formula, space group, functional, result
orthorhombic KIO2F2, Pca21, DFT-r2SCAN, total magnetic moment per atom 0.00 μB/atom
orthorhombic BaAg2GeTe4, I222, r2SCAN+rVV10, incompressibility 30 GPa